First-principles data

Within r2SCAN, K4SiO4 in No. 14 is found to have an electron Fröhlich parameter αe of 3.49, an e⁻ polaron binding energy of 153 meV, an electron polaron mass of 1.1 m_e, a Fröhlich polaron coupling constant for holes of 21.6 and an effective LO phonon energy ħω_LO of 42 meV.
Within r2SCAN, Sr2BiScO6 in P21/c is found to have an average vibrational frequency of the strontium atoms of 130 1/cm, an average vibrational frequency of the bismuth atoms of 169 1/cm, an average vibrational frequency of the scandium atoms of 283 1/cm and an average vibrational frequency of the oxygen atoms of 374 1/cm.
SrLaTa2O3N3 in No. 1 was studied in r2SCAN+SOC, where its intrinsic conductivity normalised by the scattering time τ along the axis of highest σ at 900 K equals 0.0040 ×10¹⁸ per Ω m s, its undoped electrical conductivity over relaxation time along the second principal axis at 900 K equals 0.0021 ×10¹⁸ per Ω m s and its undoped σ/τ along the least conducting axis at 900 K equals 0.0014 ×10¹⁸ per Ω m s.
Within r2SCAN, NaLuSiO4 in No. 62 (T = 300 K) is found to have an a-axis phonon thermal conductivity κph of 4.9 W/m-K, a lattice thermal conductivity along the b axis of 7.4 W/m-K and a c-axis lattice thermal conductivity of 5.7 W/m-K.
Within HSE06, KSb4F13 in I-4 is found to have an ion-clamped dielectric constant of 2.51, an index of refraction of 1.58, a birefringence Δn of 0.006, a reflectivity below the band gap of 0.051 and an electronic polarizability volume of 23.2 Å³ per formula unit.
Within r2SCAN, Ge3Si13 in No. 1 is found to have a frequency of the strongest IR mode of 166 1/cm, an IIR of the strongest band of 0.36 km/mol, a total integrated IR intensity of 7.09 km/mol and a max. polar LO freq. of 507 1/cm.
Within r2SCAN, ordered Cd0.2Zn0.8Te0.8Se0.2 in No. 44 is found to have a refractive index for light polarized along the a axis of 2.752, a refractive index nb (E ∥ b) of 2.740 and a refractive index nc (E ∥ c) of 2.756.
ordered In0.25Ga0.75Sb in No. 215 was studied in r2SCAN+rVV10, where its average phonon frequency equals 139 1/cm, its first-moment Debye temperature equals 266 K, its widest phononic band gap equals 0 1/cm, its ZPE equals 25.8 meV atom⁻¹ and its cV(298 K) equals 0.235 J/(g K).